Crystal; Symmetry; Functional; Re-site bond length averaged over the 6 nearest neighbours [Å]
SnReSe4; No. 12; r2SCAN+rVV10; 2.554
ReMo2PtSe8; No. 10; r2SCAN+rVV10; 2.499
VReNbS6; Cm; rev-vdW-DF2; 2.394
ReMo2PtTe8; No. 10; rev-vdW-DF2; 2.681